DFT results

| Compound | Space group | Method | Remark | Calculated onset–gap separation (E_onset − E_gap) [eV] | Direct-transition absorption onset at α = 10 × 10⁴ cm⁻¹ [eV] | Direct-transition absorption coefficient α(589 nm) [per μm] | Ideal solar cell efficiency η (thickness L = 0.5 μm, direct absorption) [%] |
|---|---|---|---|---|---|---|---|
| AgRhF4 | P21/c | r²SCAN shifted to the HSE06 gap | - | 0.55 | 3.08 | 0.00 | 7.6 |
| CoLiN2Sr2 | #136 | r²SCAN shifted to the HSE06 gap | - | 0.27 | 2.16 | 4.1 | 24.0 |
| Na3Ni2O6Sn | #2 | r²SCAN+U shifted to the HSE06 gap | - | 0.06 | 2.16 | 0.00 | 18.5 |
| LiNaPdSe2 | #36 | r²SCAN shifted to the HSE06 gap | - | 0.59 | 2.22 | 3.3 | 13.7 |
| Au4P2RbTl | #82 | r²SCAN shifted to the HSE06 gap + spin-orbit coupling | - | 0.30 | 1.54 | 47 | 24.2 |
| C4H10Cl4MoO2 | #9 | r²SCAN+rVV10 shifted to the HSE06 gap | - | 0.01 | 3.72 | 3.4 | 8.7 |
| Eu2Li3N4Nb | #15 | r²SCAN shifted to the HSE06 gap | - | 0.06 | 1.97 | 17 | 25.8 |
| S8Sn2Zr3 | #12 | r²SCAN+rVV10 shifted to the HSE06 gap | - | 0.37 | 1.79 | 28 | 22.0 |
| CoLa3O6S3W | #176 | r²SCAN shifted to the HSE06 gap | - | 0.09 | 2.15 | 4.2 | 20.5 |
| FeP3 | #2 | r²SCAN shifted to the HSE06 gap | - | 0.32 | 2.49 | 0.22 | 16.6 |
| CaMgSn | #129 | r²SCAN shifted to the HSE06 gap | - | 0.36 | 1.73 | 48 | 0.5 |
| Sr4Th3PuN8 | R-3m | r²SCAN shifted to the HSE06 gap | - | 0.10 | 2.32 | 8.2 | 29.6 |
| K2LuNaP2 | #72 | r²SCAN+rVV10 shifted to the HSE06 gap | - | 0.58 | 3.09 | 0.00 | 8.0 |
| La2Mn2Se5 | #46 | r²SCAN+rVV10 shifted to the HSE06 gap | - | 0.51 | 2.80 | 3.2 | 16.9 |
| GePbS4Tl2 | #14 | r²SCAN+rVV10 shifted to the HSE06 gap | - | 0.18 | 2.95 | 0.00 | 9.6 |
| Dy3Na4Se8Tm | #166 | r²SCAN+rVV10 shifted to the HSE06 gap | 4f levels left out | 0.96 | 3.66 | 0.00 | 0.9 |